Calculated properties

RbSrOs2O8 [C2/m] by DFT (r2SCAN) -> heat of formation -1.6 eV atom⁻¹
AgPb₂IrO₆ [R3, rhombohedral] by DFT (r2SCAN) -> heat of formation -0.9 eV atom⁻¹
Cs₂PbNp₃S₈ [R3m, rhombohedral] by r²SCAN+rVV10 -> heat of formation -1.5 eV atom⁻¹
Cs₂LiCeCl₆ [Fm3̄m, cubic] by r²SCAN+U -> heat of formation -2.4 eV atom⁻¹
Ir6Ga5Al [Immm] by DFT (r2SCAN) -> heat of formation -0.5 eV atom⁻¹
Y₂MgAu₄In [P4/mmm, tetragonal] by DFT (r2SCAN) -> heat of formation -0.8 eV atom⁻¹
Cs₃CeAc₃S₈ [R3̄m, rhombohedral] by r²SCAN+rVV10 -> heat of formation -2.1 eV atom⁻¹
BaAg2Zn3 [C2/m] by DFT (r2SCAN) -> heat of formation -0.2 eV atom⁻¹
MnCo3Ga2 [Cmmm] by DFT (r2SCAN) -> heat of formation -0.2 eV atom⁻¹
Ba₄SrPa₃O₁₂ [Im3̄m, cubic] by DFT (r2SCAN) -> heat of formation -3.5 eV atom⁻¹
NpRh₂Ge₂ [I4/mmm, tetragonal] by DFT (r2SCAN) -> heat of formation -0.8 eV atom⁻¹
NaAgOsCl₆ [P3̄1c, trigonal] by DFT (r2SCAN) -> heat of formation -0.9 eV atom⁻¹
RbAgZnCl₄ [P2₁/m, monoclinic] by r²SCAN+rVV10 -> heat of formation -1.5 eV atom⁻¹
potassium astatide [Fm3̄m, cubic] by r²SCAN+rVV10 -> heat of formation -1.5 eV atom⁻¹
Rb₃Sc₂TiSe₆ [C2/m, monoclinic] by r²SCAN+rVV10 -> heat of formation -1.7 eV atom⁻¹
La₄NiGa [P2₁/m, monoclinic] by DFT (r2SCAN) -> heat of formation -0.3 eV atom⁻¹